Cs3K3Ge4O in P63mc, (11-20) surface
functional: r2SCAN
remark: on (11−20), C next to Cs, H to O
dissociative chemisorption energy of CH4 with fragments on neighbouring sites at the r²SCAN level: -0.27 eV

Be7C2N2 in Fd-3m
functional: HSE06
calculated VBM–CBM gap: 2.3 eV

ReCo8 in I4/mmm, (301) surface, slab: large
functional: r2SCAN
r2SCAN-calculated adsorption energy E_ads for H2O: -0.68 eV
r2SCAN-calculated adsorption energy E_ads for NH3: -1.21 eV
ΔEad(H2O) − ΔEad(NH3) from DFT with r²SCAN: 0.53 eV

TiV2AlB4 in P6_3/mmc
functional: PBEsol
formation energy per atom: -0.8 eV per atom

LaSiCN in I2_12_12_1
functional: HSE06
total magnetic moment per atom: 0.0 μB per atom

Li4Fe3Cr3V2O16 in P-1
functional: r2SCAN+U
formation energy per atom: -2.2 eV per atom

V3Te3I in P3m1
functional: r2SCAN+D4
interlayer sliding barrier: 1.47 meV/Å²

Y2TeO6 in P2_12_12_1
functional: r2SCAN
B0: 142 GPa